Calculated properties

Calculations on the gas-phase reaction WO2(NH2)Cl + NH3 → WO2(NH2)2 + HCl with ωB97M-V//ωB97X-D3(BJ) yield an Eckart κ(T) for the highest transition state at T = 100 °C of 1.2, an Eckart κ(T) for the highest transition state at T = 200 °C of 1.1, an Eckart κ(T) for the highest transition state at T = 300 °C of 1.1 and an Eckart κ(T) for the highest transition state at T = 400 °C of 1.1.

Calculations on the gas-phase insertion Ti(N(CH3)2)2Cl2 + SiCl2 → Ti(N(CH3)2)2(SiCl3)Cl with ωB97M-V//ωB97X-D3(BJ) yield an Eckart κ(T) for the highest transition state at T = 100 °C of 1, an Eckart κ(T) for the highest transition state at T = 200 °C of 1, an Eckart κ(T) for the highest transition state at T = 300 °C of 1 and an Eckart κ(T) for the highest transition state at T = 400 °C of 1.

Calculations on the gas-phase protolysis Al(C2H5)3 + CH3C(O)OH → Al(CH3C(O)O)(C2H5)2 + C2H6 with ωB97M-V//ωB97X-D3(BJ) yield an Eckart κ(T) for the highest transition state at T = 100 °C of 1, an Eckart κ(T) for the highest transition state at T = 200 °C of 1, an Eckart κ(T) for the highest transition state at T = 300 °C of 1 and an Eckart κ(T) for the highest transition state at T = 400 °C of 1.

With ωB97M-V//ωB97X-D3(BJ), we obtain for the gas-phase reaction Al(C2H5)3 + CH3CH2OH → Al(CH3CH2O)(C2H5)2 + C2H6 an Eckart κ(T) for the highest transition state at T = 100 °C of 1, an Eckart κ(T) for the highest transition state at T = 200 °C of 1, an Eckart κ(T) for the highest transition state at T = 300 °C of 1 and an Eckart κ(T) for the highest transition state at T = 400 °C of 1.

Calculations on the gas-phase protolysis MnCp2 + CH3C(O)OH → Mn(CH3C(O)O)Cp + CpH with ωB97M-V//ωB97X-D3(BJ) yield an Eckart κ(T) for the highest transition state at T = 100 °C of 1, an Eckart κ(T) for the highest transition state at T = 200 °C of 1, an Eckart κ(T) for the highest transition state at T = 300 °C of 1 and an Eckart κ(T) for the highest transition state at T = 400 °C of 1.

Calculations on the protonolysis reaction SnCl4 + (CH3)3CNH2 → Sn((CH3)3CNH)Cl3 + HCl in the gas phase with ωB97M-V//ωB97X-D3(BJ) yield an Eckart κ(T) for the highest transition state at T = 100 °C of 1, an Eckart κ(T) for the highest transition state at T = 200 °C of 1, an Eckart κ(T) for the highest transition state at T = 300 °C of 1 and an Eckart κ(T) for the highest transition state at T = 400 °C of 1.

Calculations on the gas-phase ligand exchange NbCp(CO)4 + AlH3 → NbH(CO)4 + AlH2Cp with ωB97M-V//ωB97X-D3(BJ) yield an Eckart κ(T) for the highest transition state at T = 100 °C of 1, an Eckart κ(T) for the highest transition state at T = 200 °C of 1, an Eckart κ(T) for the highest transition state at T = 300 °C of 1 and an Eckart κ(T) for the highest transition state at T = 400 °C of 1.

With ωB97M-V//ωB97X-D3(BJ) (ωB97X-V for some structures), we obtain for the gas-phase reaction WCl5 + cyclo[OSiH2OSiH2OSiH2OSiH2] → W(OSiH2OSiH2OSiH2OSiH2Cl)Cl4 (second reactant: a molecular model of a siloxane ring of four Si; surface modeled: silica) an Eckart κ(T) for the highest transition state at T = 100 °C of 1, an Eckart κ(T) for the highest transition state at T = 200 °C of 1, an Eckart κ(T) for the highest transition state at T = 300 °C of 1 and an Eckart κ(T) for the highest transition state at T = 400 °C of 1.

With ωB97M-V//ωB97X-D3(BJ), we obtain for the gas-phase ligand exchange CrO2Cl2 + CH3CH(CH3)OH → CrO2(CH3CH(CH3)O)Cl + HCl an Eckart κ(T) for the highest transition state at T = 100 °C of 1.5, an Eckart κ(T) for the highest transition state at T = 200 °C of 1.3, an Eckart κ(T) for the highest transition state at T = 300 °C of 1.2 and an Eckart κ(T) for the highest transition state at T = 400 °C of 1.1.

Calculations on the addition reaction WOF4 + BCl3 → W(BCl2O)ClF4 in the gas phase with ωB97M-V//ωB97X-D3(BJ) yield an Eckart κ(T) for the highest transition state at T = 100 °C of 1, an Eckart κ(T) for the highest transition state at T = 200 °C of 1, an Eckart κ(T) for the highest transition state at T = 300 °C of 1 and an Eckart κ(T) for the highest transition state at T = 400 °C of 1.

Calculations on the gas-phase protolysis WBr4F + HF → WBr3F2 + HBr with ωB97M-V//ωB97X-D3(BJ) yield an Eckart κ(T) for the highest transition state at T = 100 °C of 1.3, an Eckart κ(T) for the highest transition state at T = 200 °C of 1.2, an Eckart κ(T) for the highest transition state at T = 300 °C of 1.1 and an Eckart κ(T) for the highest transition state at T = 400 °C of 1.1.

Calculations on the gas-phase oxidative addition CuI + N2H4 → Cu(NH2)2I with ωB97M-V//ωB97X-D3(BJ) (remark: spin-contaminated) yield an Eckart κ(T) for the highest transition state at T = 100 °C of 1.1, an Eckart κ(T) for the highest transition state at T = 200 °C of 1.1, an Eckart κ(T) for the highest transition state at T = 300 °C of 1.1 and an Eckart κ(T) for the highest transition state at T = 400 °C of 1.

Calculations on the gas-phase oxidative addition of H2O to Ru(CH2CHCH2)2 to form RuH(CH2CHCH2)2(OH) with ωB97M-V//ωB97X-D3(BJ) yield an Eckart κ(T) for the highest transition state at T = 100 °C of 1.9, an Eckart κ(T) for the highest transition state at T = 200 °C of 1.5, an Eckart κ(T) for the highest transition state at T = 300 °C of 1.3 and an Eckart κ(T) for the highest transition state at T = 400 °C of 1.2.